Crystal & Case & Functional & Remark & log10(r_net / s⁻¹) per site at 150 °C, competing reactions neglected & log10(r_net / s⁻¹) per site at 250 °C, competing reactions neglected & log10(r_net / s⁻¹) per site at 350 °C, competing reactions neglected \\
\hline
amorphous SiO2 with 4.1 OH per nm² & reaction O-H* + Hf(NMe2)4 → O-Hf(NMe2)3* + HNMe2 (Hf(NMe2)4 = tetrakis(dimethylamido)hafnium) at a full inhibitor layer of acetic acid (bound by AcOH + OH* → C2H3O2* + H2O; 3.4 per nm²), 1.45 nm² cell, gas at 10 Pa & transition-state theory on rev-vdW-DF2//r2SCAN+rVV10 & not checked against measurements; from a constrained structure, not a true saddle; one patch of a glass that a learned potential made; the slab has a lower form; with estimated vibrations & -10.1 & -9.2 & -8.5 \\